DFT results

Task: estimate the HISS result for interstitial oxygen near the interface between amorphous HfO2 and the underlying amorphous SiO2 (distance to interface 1 = 4.0 Å, in a-SiO2, CN(O) = 2 at q = +2, CN(Hf) = 3 at q = -2) (remark: one site in one model; the defect moves or rebonds away from this site; its depth differs with its charge; the same calculation in HSE06 missed its lab check).
Answer: (+1/0) charge transition level above the a-HfO2 VBM 1.66 eV